crystal & symmetry & system & functional & remark & result \\
\hline
Cd3AsCl2Br & Pm & S substituting for Cl (2-fold site), 1 in 8 & hybrid DFT (HSE06) & doubtful & cell spin magnetic moment 0.000 μB; largest on-site spin moment 0.000 μB \\
Sr2MnTe2F2 & #115 & Mn-site Cu, 1 in 4 & vdW-DF2 & doubtful: the moment doesn't fit the electron count, so bands are partly filled on this k-mesh & cell spin magnetic moment 4.222 μB; largest on-site spin moment 4.197 μB \\
MnCl2Br2 & #2 & Mn-site Bi, 1 in 6 & DFT (r2SCAN) & - & cell spin magnetic moment 14 μB; largest on-site spin moment 3.068 μB \\
copper zinc aluminum sulfide (CuZn2AlS4) & #121 & Al-site Ge, 1 in 5 & DFT (r2SCAN) & - & cell spin magnetic moment 1 μB; largest on-site spin moment 0.172 μB \\
CdIn2O4 & I41/amd & Ag substituting for In, 1 in 8 & DFT (LDA) & - & cell spin magnetic moment 1.967 μB; largest on-site spin moment 0.656 μB \\
ReSi5N8 & #1 & far pair & DFT (r2SCAN) & - & cell spin magnetic moment 2 μB; largest on-site spin moment 0.492 μB \\
gallium aluminum phosphide (GaAl5P6) & #115 & neutral P vacancy (site 2 of 3), 48-atom cell & TPSS & doubtful & cell spin magnetic moment 1 μB \\
TaCoCuAl intermetallic & #216 & Co-site Mn, 1 in 8 & DFT-PBEsol & doubtful: the moment doesn't fit the electron count, so bands are partly filled on this k-mesh & cell spin magnetic moment 1.431 μB; largest on-site spin moment 0.436 μB \\
rock-salt lead monotelluride & - & neutral Pb vacancy, 32-atom cell & DFT (LDA) & doubtful: the moment doesn't fit the electron count, so bands are partly filled on this k-mesh & cell spin magnetic moment 0.518 μB; largest on-site spin moment 0.083 μB \\
calcium lanthanum oxide (CaLa2O4) & #227 & O-site Cl, 1 in 16 & DFT (LDA) & doubtful: the moment doesn't fit the electron count, so bands are partly filled on this k-mesh & cell spin magnetic moment 0.879 μB; largest on-site spin moment 0.228 μB \\
zinc-blende MgSe & F-43m & Mo substituting for Mg, 1 in 27 & DFT (r2SCAN) & - & cell spin magnetic moment 4 μB; largest on-site spin moment 2.913 μB \\
wurtzite magnesium telluride & - & Mg-site vanadium, 1 in 18 & M08-HX & - & cell spin magnetic moment 3 μB; largest on-site spin moment 2.658 μB \\